Simulation summary

We ran r²SCAN on VW in Imma, #74 and found that its ΔEf is -0.08 eV/atom.
We ran r²SCAN on Nb3AsS3 in P63/m, #176 and found that its ΔEf is -1.13 eV/atom.
When W3MoTe12O48 in P-1, #2 is calculated with r2SCANh, the ΔEf is -1.22 eV/atom.
We ran r²SCAN on PbSc4Hf2O12 in P-1 and found that its ΔEf is -3.37 eV/atom.